According to r²SCAN+U fit to orders, Li2VCl4 (space group Imma) has a magnon bandwidth from energy mapping of 8 meV, a paramagnetic Curie temperature θ_p by total-energy mapping of magnetic orders of -48 K, a spin-wave speed c from a spin model fitted to the energies of magnetic orderings of 4.4 km s⁻¹ and a T_N^MF (total-energy mapping) of 46 K. At the r²SCAN+U fit to orders level, CsCoF4 (space group P4/mbm) shows a magnon bandwidth from energy mapping of 53 meV, a paramagnetic Curie temperature θ_p by total-energy mapping of magnetic orders of -421 K, a spin-wave speed c from a spin model fitted to the energies of magnetic orderings of 21.7 km s⁻¹ and a T_N^MF (total-energy mapping) of 407 K.